Simulation summary

With r2SCAN+rVV10, we obtain for the reaction Co* + NbCl5(g) → [1 Nb in Co's place, with 3 Cl adsorbed]* + CoCl2(g) at a top Co atom (originally bonded to 5 O) on bare CoO(100) surface (periodic surface cell, 1.42 nm² in area) (remark: not checked against measurements) a conversion-step reaction energy (negative = exothermic) of -2.50 eV.
Calculations on the reaction Fe* + WF6(g) → [1 W in Fe's place, with 3 F adsorbed]* + FeF3(g) at a top Fe atom (originally bonded to 5 O) on pristine α-Fe2O3(01-12) (periodic surface cell, 1.35 nm² in area) with RPBE//r2SCAN+rVV10 (remark: not checked against measurements; a structure isn't fully relaxed) yield a conversion-step reaction energy (negative = exothermic) of -0.05 eV.
With rev-vdW-DF2//r2SCAN+rVV10, we obtain for the reaction Ti* + WCl6(g) → [1 W in Ti's place, with 2 Cl adsorbed]* + TiCl4(g) at a top Ti atom (originally bonded to 5 O) on clean anatase TiO2 (101) slab (periodic surface cell, 1.55 nm² in area) (remark: not checked against measurements) a conversion-step reaction energy (negative = exothermic) of -1.29 eV.